We ran r2SCAN+rVV10 on InMe3 adsorbed on hydroxylated tetragonal SrTiO3(001), SrO-ended, with 3.3 OH that bridge two Sr and 3.3 lattice OH per nm² (coverage 0.83 per nm², intact) (remark: the real surface's reconstruction is left out; the surface is metastable, as it has a lower form; a bond of the surface opens) and found that its Bader charge on the adsorbate (net, positive for electron loss) is -0.13 e and its VL shift upon adsorption is 0.49 eV.

We ran HSE06//r2SCAN+rVV10 on GaN(10-10) from a bare start, with 1.0 N per nm² substituted, each by 3 F (0.99 nm² cell) and found that its change in the vacuum level from the unmodified surface, with potentials aligned deep in the slab is 1.36 eV.

When the band of the skeletal bend at N bonded to two C and two Ru (mixed with the antisymmetric Ru-N stretch of N bonded to two C and two Ru; skeletal bend at Ru bonded to N and 9 Ru; the lower in wavenumber of 2 such; one mode per cell) at the reacting site before the step SiMe3* → SiMe2* + Me* (earlier: SiMe3(NMe2) dissociates at its bond to NMe2) on Ru(0001) (clean) (1.0 nm² cell) is calculated with PBEsol (remark: not checked against measurements), the infrared intensity per cell for polarization perpendicular to the surface is 0.0 km/mol.

We ran HSE06-D3(BJ)//r2SCAN+rVV10 on the etch step (*Ge)2GeF2 + Br2(g) → (*Ge)GeBrF2 + *GeBr (Br2 breaking the Ge-Ge back bond; once the site has reacted with 1 F2) on (2×1) Ge(100) with one fluorine atom chemisorbed on each atom of the surface dimers (1.28 nm² cell) (remark: not checked against measurements) and found that its E_ads = E(surface + reactant) − E(surface) − E(reactant) is -0.29 eV, its ΔE_rxn from isolated reactants to product is -1.22 eV and its net energy change from non-interacting reactants to product at the preferred site among those tested is -1.66 eV.

When a Zn atom (bonded to 4 O at 1.87 to 2.07 Å) in a-In–Ga–Zn–O with cation ratio In:Ga:Zn = 1:1:2 (defect-free, quenched sample 8) is calculated with r2SCAN (remark: such values missed their lab check; a learned potential made the glass), the ⁶⁷Zn quadrupole coupling C_Q (eQV_zz/h) is -24.5 MHz and the quadrupolar asymmetry parameter η_Q is 0.53.

We ran r2SCAN+rVV10 on the reaction Al(C2H5)2* + F* + C2H6(g) → Al(C2H5)3* + HF(g) at a top Al atom (originally bonded to 6 F) on α-AlF3(01-12), six-coordinated site (1.92 nm² cell) (remark: not checked against measurements; a state may be metastable) and found that its energy change on ligand uptake is 3.34 eV.

We ran PBEsol on rescaled r2SCAN geometries on hexagonal titanium (Ti) [P63/mmc, hexagonal] (remark: not checked against measurements) and found that its area-normalized bulk ballistic conductance G_bal/A along [2-1-10] at 300 K is 0.653 ×10¹⁵ S/m².

We ran HSE06 (partly with r2SCAN force constants) + T-matrix and Boltzmann transport on Li_i in cubic diamond (carbon) (neutral, 1 unpaired electron, 1e20 defects/cm³) (remark: the same calculation in r2SCAN missed its lab check; leaves out scattering by the defect's spin or reorientation; from a small supercell, whose images affect the defect strongly) and found that its average rate of phonon scattering by defects at 4 THz is 0.12 ns⁻¹, its average rate of phonon scattering by defects at 6 THz is 0.66 ns⁻¹, its average rate of phonon scattering by defects at 8 THz is 2.4 ns⁻¹, its average rate of phonon scattering by defects at 12 THz is 21 ns⁻¹, its average rate of phonon scattering by defects at 16 THz is 99 ns⁻¹ and its average rate of phonon scattering by defects at 24 THz is 100 ns⁻¹.

We ran HSE06 ΔSCF on an added P atom (bonded to 1 O at 1.66 Å, 1 Si at 2.29 Å and 1 Ge at 2.34 Å; 0.5 Å into the Si0.5Ge0.5 from the Si0.5Ge0.5/SiO2 interface at the channel's upper face) at a Si dangling bond (backed by one Ge, one O and one Si) with P in place of the Si (charge 0; 0.5 Å into the Si0.5Ge0.5 from the Si0.5Ge0.5/SiO2 interface at the channel's upper face) in a stack of HfO2/SiO2 on Si0.5Ge0.5(001) strained to Si (remark: atoms' shifts narrowly missed their lab check; one small model of the interface; the alloy is an ordered stand-in) and found that its P 2p3/2 core-level energy below the Si0.5Ge0.5 valence band maximum, with one-point calibration to experiment is 130.00 eV.

We ran harmonic transition-state theory on RPBE//rev-vdW-DF2 on SiI* dissociation to I* + Si* over Si-terminated Mo5Si3(110) (remark: an earlier saddle may be higher) and found that its log10(k_1/s⁻¹), forward step, T = 200 °C is 9.0, its log10(k_1/s⁻¹), forward step, T = 300 °C is 9.7, its log10(k_1/s⁻¹), forward step, T = 400 °C is 10.1 and its log10(k_rev/s⁻¹) at 300 °C, per site at unit coverages is 7.6.

We ran HSE06 on a Si dangling bond (backed by three Si, a centre of the Pb family) with N in place of the Si near the interface of SiO2 on Si0.75Ge0.25(110) with the in-plane lattice parameter of the Si0.75Ge0.25 fixed to that of Si (1.0 Å into the Si0.75Ge0.25 from interface 1) (remark: one site in one model) and found that its net spin magnetic moment in charge state 0 is 0.00 μ_B, its N–Si bond length, the shortest bond of the N atom, in charge state 0 is 1.824 Å and its q_IAO(N), charge state 0 is -1.00 e.

When B on C's site next to Be on Si's site in 4H-SiC [P63mc] (4H polytype, charge -2, spin 1/2, on the hexagonal site of Si and the quasi-cubic site of C, about Cs symmetry, nucleus: Si with 3 C at 1.89 to 1.91 Å and 1 B at 1.91 Å, 1.91 Å from the atom with the most spin) is calculated with HSE06 (remark: the isotropic part lacks core polarization), the weakest principal silicon-29 hyperfine coupling is 20.2 MHz, the ²⁹Si principal hyperfine coupling constant (intermediate in magnitude) is 22.8 MHz and the largest-magnitude principal value of the ²⁹Si hyperfine tensor is 25.3 MHz.

When platinum diffusion via vacancies in hexagonal molybdenum monophosphide (MoP) [P-6m2, hexagonal] (on P's site, paired with a vacancy of P, rich limits set by the pure elements or spontaneous vacancies, ignoring other compounds) is calculated with PBEsol on r2SCAN geometries (remark: the same calculation in r2SCAN missed its lab check; diffusion in real samples may be far faster), the Mo-rich activation energy for diffusion via equilibrium vacancies is 3.26 eV and the P-rich activation energy for diffusion via equilibrium vacancies is 4.78 eV.

When the reaction W-O + H2S → W-SH + H-O of one molecule with one W-O bond in amorphous WO3 (at one 1.94 Å bond picked for a low transition state, with the attacked W bonded to 5 O, and the leaving O to 2 W at an angle of 105° to the bond) is calculated with transition-state theory on r2SCAN+rVV10 (remark: not checked against measurements; a learned potential made the glass; other bonds change too; its cells are open ones, with large voids; may be several orders of magnitude too high; the search is unsure in glasses with a metal; the attacked bond doesn't fully break; no tunnelling or back reaction), the log10 of the first-order rate constant in s⁻¹ at 25 °C for a molecule adjacent to the bond is 2.3.

When a C atom (bonded to 2 H, O and C; one of 4 alike) of intact adsorbed Si(OEt)4 on W(110) (clean surface) (coverage 0.88 per nm²) is calculated with RPBE ΔSCF on r2SCAN+rVV10 geometries (remark: not checked against measurements; partly dissociated, with a bond stretched by over 18%; at best metastable, as a reacted form is lower), the core-level C 1s binding-energy shift (relative to C bonded to 2 H, O and C in gaseous Si(OEt)4, after adding the adsorbate-free surface's work function) is -0.70 eV.

When an In atom (bonded to 6 O; to 5 O without the defect; 2.75 Å from the defect) at interstitial H (charge -1; as a hydroxyl; nearest metals In at 2.5 Å, In at 2.7 Å, In at 2.7 Å, In at 2.7 Å and In at 2.8 Å) in amorphous In-Ga-O with In:Ga = 2:1 is calculated with LAK on r2SCAN geometries (remark: such values missed their lab check, which had only other elements; a learned potential made the glass; metals trap two of the electrons, and in HSE06 such forms are almost never as stable as charge +1; includes a lasting rearrangement of the glass), the ¹¹⁵In C_Q is -81 MHz.

When a free-standing 3.03 nm thick (0001) film of TaN [P-6m2] (21 atomic layers, both faces Ta-terminated, 300 K, current along [11-20]) is calculated with r2SCAN (remark: not checked against measurements; magnetic here, unlike the bulk, perhaps spuriously; functionals differ widely on its moments; another spin state competes), the ballistic-limit G/W is 7.21 G₀/nm, the G_ballistic/A is 0.184 ×10¹⁵ S/m², the specific ballistic conductance (G/A) divided by its bulk value is 5.15, the CRTA conductivity divided by the bulk value at identical τ is 5.22 and the G↑/(G↑ + G↓) in the ballistic limit (↑ = majority spin) is 20 %.

We ran RPBE//rev-vdW-DF2 on RuO3 on the Al/Ru-terminated (110) surface of RuAl (remark: the same calculation in rev-vdW-DF2 missed its lab check; some starts fell apart, so it may be short-lived) and found that its chemisorption or physisorption energy (negative if bound) is -3.90 eV and its formation energy (reference species: Ru(s), H2O(g), H2(g)) is 1.62 eV.

When an O atom (bonded to 4 In; 3.31 Å from the defect) at an O vacancy holding two H (charge +2; as one H on metal and a hydroxyl; the missing O was bonded to 3 In; nearest metals In at 2.0 Å, In at 2.1 Å, In at 2.3 Å, Zn at 3.4 Å and In at 3.6 Å) in amorphous In-Zn-O with In:Zn = 5:1 is calculated with LAK on r2SCAN geometries (remark: such values missed their lab check; a learned potential made the glass), the nuclear quadrupole coupling constant C_Q of ¹⁷O is 2.89 MHz.

When the reaction CNH* → NH* + C* on Al/Cu-terminated η2-CuAl(001) (axes b < c < a) is calculated with r2SCAN+rVV10//rev-vdW-DF2 (remark: the same calculation in rev-vdW-DF2 missed its lab check; the surface itself rearranges), the forward barrier E_a,fwd, referenced to the adsorbed reactant is 1.31 eV.

We ran HSE06 on the S_N–O_N pair in w-aluminium nitride (in its lowest form at each charge) (remark: the pair may not be bound; not checked against measurements) and found that its relaxation volume in charge state +2 with the Fermi level at the valence band maximum is 11.5 Å^3, its relaxation volume for q = +2, E_F at the CBM is 25.5 Å^3, its linear strain dependence of the formation energy under in-plane biaxial tension on (001), defect charge +2, Fermi level pinned at the valence band edge is -60 meV/% and its strain derivative of the defect formation energy under uniaxial tension along [100], charge state +2, Fermi level at the VBM is -21 meV/%.

We ran ωB97M-V//ωB97X-D3(BJ) (ωB97X-V for some structures) on the product adduct in the gas-phase ligand-exchange reaction of WO(CH3)3Cl with Al(CH3)3 to give WO(CH3)4 and Al(CH3)2Cl (singlet) (remark: not checked against measurements) and found that its ΔH(298 K) relative to separated reactants is -132.1 kJ/mol.

When diffusion of the pair of substitutional S and a vacancy on Ni sites along the (110) twin boundary in MnP-type NiSi is calculated with r2SCAN (remark: not checked against measurements), the barrier height for diffusive migration along [001] is 2.36 eV, the barrier height for diffusive migration along [1-10] is 2.36 eV, the migration barrier along the easiest direction, referenced to bulk is 0.21 eV and the migration barrier in the easiest direction minus the bulk's, plus the segregation energy is -0.65 eV.

When the aqueous cleavage of the Al-Sb bond of Al(OH)2(H2O)-SbH2 (a cluster model of AlSb) by HF (3 further explicit waters, etchant at 1 mol/L, a path on which the metal first binds the new group) is calculated with PBE0-D3(BJ)/SMD//B3LYP-D4 (remark: this method missed its lab check; includes the metal's uptake of water; the metal may hold too few waters), the Gibbs energy of the second intermediate relative to the separated reactants (with the bond broken and a new group other than water on the metal, 25 °C) is -41.5 kJ/mol and the free energy of the H-transfer transition state TS3 relative to the isolated reactants at 25 °C is -34.8 kJ/mol.

When SiHI2* → SiI2* + H* on the Mo/Si-terminated (110) surface of tetragonal MoSi2 is calculated with rev-vdW-DF2, the r(Si···H) of the scissile bond in the transition structure is 2.07 Å, the magnitude of the imaginary vibrational wavenumber at the saddle point, slab kept rigid is 858 cm-1, the Q_ads^TS (Bader, net) is -0.81 e and the ZPE correction to the forward barrier is -0.07 eV.

When Ga migration by the vacancy mechanism in WC [P-6m2] (on W's site, paired with a vacancy of W) is calculated with RPBE on r2SCAN geometries (remark: not checked against measurements; activation energies built on it missed their lab check), the migration barrier within the (001) plane is 3.17 eV, the upper bound on the migration barrier for three-dimensional diffusion is 4.02 eV and the maximum saddle-point energy of the dopant-moving jumps, with the lowest dopant–vacancy pair as zero is 0.75 eV.

When a surface Ga atom (bonded to 3 O, and to O of the adsorbate; 0.2 Å below the adsorbate-free surface's top heavy atom) beside reacted MoO2Cl2 (split into ClMoO2 (on Ga and O) and Cl (on Ga)) on bare (010) β-Ga2O3 (coverage 0.73 per nm²) is calculated with PBEsol ΔSCF on r2SCAN+rVV10 geometries (remark: its lab check passed, but had no case like this; the surface is metastable, as it has a lower form; its calibration, in a metal, may not carry over; other products may be lower), the E_B(Ga 2p3/2) (adsorbate-free surface E_vac = 0, calibrated to one experimental line) is 1122.80 eV.

We ran r2SCAN on HSE06 geometries on Re_Mg in rock-salt magnesium monoxide (charge +3, spin 1, about D4h symmetry, nucleus: Re with 6 O at 1.95 to 2.02 Å, part of the defect and with the most spin) (remark: transition-metal guests' couplings missed their lab check; the orbital term is left out, and may be large) and found that its anisotropic ¹⁸⁷Re hyperfine constant b (A∥ = a + 2b) is 109 MHz.

When an ordered monolayer of the thiol C6H6S (R-SH → RS* + H*, R = phenyl, H* on a surface anion) on bare rutile GeO2(110) (4.2 molecules per nm², 3 per cell) is calculated with rev-vdW-DF2 (remark: this kind of calculation missed its lab check; sensitive to the slab's thickness; such tilts were far too large; not every molecule is bonded to the surface; protons moved, so the layer isn't quite the equation's product), the average angle between the molecular tails and the surface normal is 61.7 °.

When the gas-phase silylation Ti(CH3)Cl3 + SiHCl3 → Ti(SiCl3)(CH3)Cl2 + HCl is calculated with PW6B95-D3(BJ)//ωB97X-D3(BJ) (remark: not checked against measurements), the ΔH‡(298 K) relative to separated reactants on the singlet surface is 183.9 kJ/mol.

When the aqueous reaction of H3PO4 plus H3O⁺ with BF2-OSi(OH)3 (a cluster representing borosilicate glass) that breaks the B-O bond (3 further explicit waters, etchant at 1 mol/L, its parts already together, associative path) is calculated with r2SCAN-D4/SMD//B3LYP-D4 (remark: this method missed its lab check), the maximum Gibbs energy rise from the reactants or any minimum to a later transition state at 25 °C is 51.2 kJ/mol and the log10 of the per-bond transition state theory rate in s⁻¹ at 25 °C with 1 M preformed etchant complex is 3.8.

When the gas-phase protolysis Ru(dmpd)2 + N2H4 → Ru(NH2NH)(dmpd) + Hdmpd (Hdmpd: 2,4-dimethyl-1,3-pentadiene, dmpd: 2,4-dimethylpentadienyl) is calculated with transition-state theory with Eckart tunneling on PW6B95-D3(BJ)//ωB97X-D3(BJ) (remark: the same calculation in ωB97M-V missed its lab check on rates), the log10 of the high-pressure-limit rate constant (cm³ molecule⁻¹ s⁻¹) at 100 °C is -24.4, the log10 of the high-pressure-limit rate constant (cm³ molecule⁻¹ s⁻¹) at 200 °C is -22.4, the log10 of the high-pressure-limit rate constant (cm³ molecule⁻¹ s⁻¹) at 300 °C is -21.0 and the log10 of the high-pressure-limit rate constant (cm³ molecule⁻¹ s⁻¹) at 400 °C is -20.0.